| Compound | Case | Theory | Remark | Result |
|---|---|---|---|---|
| (010) 180° domain wall in orthorhombic Pca21 HfO2 | with the tetragonal pattern reversed and the polar layers shifted by half a cell, at +1% biaxial strain across the polar axis | DFT (r2SCAN) | not checked against measurements | cross-wall polarization change (O staying in its cation tetrahedron) 96.6 μC cm⁻² |
| the 180° domain wall on (010) in polar orthorhombic (Pca21) ZrO2 | with the tetragonal pattern reversed and the polar layers shifted by half a cell, at +2% biaxial strain across the polar axis | DFT (r2SCAN) | not checked against measurements | cross-wall polarization change (O staying in its cation tetrahedron) 84.7 μC cm⁻² |
| 180° ferroelectric domain wall lying in the (10-10) plane of wurtzite CuBr | the zigzag inversion boundary IDB* | r²SCAN+rVV10 | not checked against measurements | ΔP between the adjacent domains 60.5 μC cm⁻² |
| (010) 180° domain wall in orthorhombic Pca21 Hf0.5Zr0.5O2 | with the tetragonal pattern reversed and the polar layers shifted by half a cell, cations ordered in planes that alternate along c, at +2% biaxial strain across the polar axis | DFT (r2SCAN) | not checked against measurements | cross-wall polarization change (O staying in its cation tetrahedron) 86.3 μC cm⁻² |